Calculated properties

Ir/Pd/Au(111) at −2% strain, 50 °C, 100 Pa by RPBE => E$_a$(O + H) 1.38 eV, activation energy for OH + H 0.88 eV
Ir/Pd/Ag(111) under −2% strain at 50 °C and 100 Pa by RPBE => E$_a$(O + H) 1.41 eV